First-principles data

Al₃Cu₈ (C2/m, monoclinic) by HSE06 hybrid DFT -> density of states within about 0.4 eV of the Fermi level 0.219 states/eV per atom
HfPo(10-10) slab (P6₃/mmc, hexagonal), thickness t = 9.6 Å by HSE06 hybrid DFT (remark: doubtful: the cells may differ in a second way, such as a distortion that only some of them made, so their differences needn't come from the stated change) -> work function 3.86 eV
Sc2V2O7 (C2/m), (010) surface, 4.4 Å film by HSE06 hybrid DFT -> ionization energy 4.17 eV
CaGaSiZn₂(1 0 0) slab (I-4m2, tetragonal), thickness t = 6.0 Å by HSE06 hybrid DFT -> calculated band gap 0.00 eV
CsF₆Os (R-3m, rhombohedral) by r2SCAN meta-GGA (remark: doubtful: two programs disagree under PBEsol) -> median energy of the optical transitions 9.614 eV
RuTlF6 (R-3m) by SevenNet-0 (machine-learned potential) -> bulk modulus 18 GPa
Nb12Al3Sn (Pmmm) by r2SCAN meta-GGA -> lattice constant a 5.213 Å, lattice constant b 5.233 Å, lattice constant c 10.40 Å
IrSn₂Zr₆ (P-62m, hexagonal), indium dopant on a tin site (In_Sn), 1-in-6 replacement by r2SCAN meta-GGA -> substitution energy 0.68 eV
La₃Ru₂Sn₇ (P2/m, monoclinic) by HSE06 hybrid DFT -> density of states within about 0.4 eV of the Fermi level 0.488 states/eV per atom
Al₂As₂InN (I-4m2, tetragonal), neutral arsenic self-interstitial (Asᵢ), 30-site supercell, all Δμ = 0 relative to the elemental phases by MACE-MPA-0 (machine-learned potential) -> formation energy 0.77 eV
IrTa₄W₃ (Pmmm, orthorhombic) by HSE06 hybrid DFT -> density of states within about 0.4 eV of the Fermi level 0.406 states/eV per atom, shear modulus (Hill average) 112.2 GPa, Young's modulus (Hill average) 296.1 GPa, Poisson's ratio (Hill average) 0.320
SrAsH (P21/m), Si substituting for As, 1 in 16 by HSE06 hybrid DFT -> calculated gap between filled and empty levels 0.553 eV, net spin moment of the cell 1 μB, largest spin moment on one atom 0.206 μB
B₂Ni₅Zr (Immm, orthorhombic) by DFT-LDA -> density of states within about 0.2 eV of the Fermi level 0.429 states/eV per atom
GePdS₃ (C2/m, monoclinic) by rVV10 -> calculated widest gap near the Fermi level 0.982 eV, calculated gap between filled and empty levels 0.982 eV
AuLa₅Pd₂ (I4/mcm, tetragonal), neutral lanthanum vacancy (V_La) (14-fold site), 32-atom simulation cell by HSE06 hybrid DFT -> density of states within about 0.4 eV of the Fermi level 0.937 states/eV per atom
WMo3Ru4 (P-6m2), (11-20) surface, 5.5 Å film by r2SCAN meta-GGA -> mean distance to the nearest neighbour 2.571 Å, distance between the film's outermost nuclei 3.790 Å, shortest distance between two atoms 2.556 Å
ordered Hf₀.₅Zr₀.₅S₂ (C2/m, monoclinic), ultrathin sheet, 1L by HISS -> calculated smallest direct gap 2.476 eV
H₂LaO₄Yb (Pm, monoclinic) by MACE-MPA-0+D3(BJ) (machine-learned potential) -> formation energy -2.47 eV per atom
Al₂CoHf(0 0 1) slab (Cmcm, orthorhombic), thickness t = 16.5 Å by HISS -> calculated band gap 0.00 eV
NiPd₂Sn₄ (R-3m, rhombohedral) by MS-PBEl -> density of states within about 0.4 eV of the Fermi level 0.371 states/eV per atom
HfSe₈Ti₂V, ultrathin sheet by N12 -> density of states within about 0.4 eV of the Fermi level 0.430 states/eV per atom, spin polarisation near the Fermi level 48.43 %, largest spin moment on one atom 1.098 μB
Y2CrAgC (P4/mmm), Zr substituting for Y, 1 in 12 by DFT (PBEsol) -> density of states within about 0.4 eV of the Fermi level 0.607 states/eV per atom, spin polarisation near the Fermi level -18.83 %, net spin moment of the cell 13.32 μB, largest spin moment on one atom 1.929 μB
Ni₂PtSi₃ (R3m, rhombohedral), neutral platinum vacancy (V_Pt), 24-site supercell, all Δμ = 0 relative to the elemental phases by PET-OMat-S (machine-learned potential) -> formation energy 1.89 eV
BaPdZnAl (R3m), (11-20) surface, 6.5 Å film by DFT (PBEsol) -> surface energy 0.82 J/m²